{"formula": "non-crystalline InGaZnO4", "case": "In atom (bonded to 5 O; 3.42 Å from the defect) at an O vacancy (charge +2; the missing O was bonded to 1 In, 1 Ga and 1 Zn; nearest metals Zn at 2.3 Å, In at 2.6 Å, Ga at 2.7 Å, Zn at 3.2 Å and In at 3.4 Å)", "xc": "HSE06 on r²SCAN geometries", "remark": "such values missed their lab check, which had only other elements; a learned potential made the glass", "¹¹⁵In NMR quadrupolar coupling parameter C_Q [MHz]": 256}